Computed values

With r2SCAN, we obtain for NiInSb (space group F-43m) a density of states within about 0.2 eV of the Fermi level of 0.338 states/eV per atom, a mean Fermi velocity of 7.575 10⁵ m/s, a Drude plasma energy (mean over directions) of 5.084 eV and a resistivity times mean free path, ρλ (mean over directions) of 14.98 10⁻¹⁶ Ω m².
With TPSS, we obtain for Ga4AlN4Sb (space group R3m) a density of states within about 0.2 eV of the Fermi level of 0.115 states/eV per atom.